First-principles data

Task: estimate the r2SCAN on HSE06 geometries result for silicon at the arsenic position complexed with an arsenic vacancy in zinc-blende gallium arsenide [F-43m, cubic] (charge +1, spin 1/2, about Cs symmetry, nucleus: Ga with 1 Si at 2.35 Å and 2 As at 2.42 Å, 4.32 Å from the atom with the most spin) (remark: this charge is never the stable one; the isotropic part lacks core polarization; in a test radical the isotropic part was over 25% off the all-electron value).
Answer: Fermi contact term for ⁶⁹Ga 18.3 MHz and ⁶⁹Ga anisotropic hyperfine parameter b (A∥ = a + 2b) 11.0 MHz

Task: estimate the r2SCAN on HSE06 geometries result for beryllium at the gallium position complexed with titanium at the gallium position in monoclinic gallium oxide (charge +1, spin 1/2, on the Ga site with 4 O at a mean 1.84 Å and the Ga site with 6 O at a mean 2.00 Å, about Cs symmetry, nucleus: Ga with 6 O at 1.91 to 2.10 Å, 2.1 Å from the atom with the most spin, mean of 2 alike) (remark: the isotropic part lacks core polarization; in a test radical the isotropic part was over 25% off the all-electron value).
Answer: Fermi contact term for ⁶⁹Ga -48.1 MHz and ⁶⁹Ga anisotropic hyperfine parameter b (A∥ = a + 2b) -1.12 MHz

Q: What does r2SCAN on HSE06 geometries give for Ta on Ga's site in wurtzite GaN [P63mc] (charge +1, spin 1/2, about Cs symmetry, nucleus: Ga with 4 N at 1.92 to 1.96 Å, 3.27 Å from the atom with the most spin, mean of 2 alike) (remark: the isotropic part lacks core polarization; in a test radical the isotropic part was over 25% off the all-electron value)?
A: The Fermi contact term for ⁶⁹Ga is 180 MHz and the ⁶⁹Ga anisotropic hyperfine parameter b (A∥ = a + 2b) is 5.62 MHz.

Task: estimate the DD-PBE0 on HSE06 geometries result for titanium at the gallium position in zinc-blende gallium phosphide [F-43m, cubic] (charge -1, spin 1, about Td symmetry, nucleus: Ga with 4 P at 2.33 to 2.37 Å, 3.87 Å from the atom with the most spin, mean of 12 alike) (remark: the isotropic part lacks core polarization).
Answer: Fermi contact term for ⁶⁹Ga 73.9 MHz and ⁶⁹Ga anisotropic hyperfine parameter b (A∥ = a + 2b) 1.36 MHz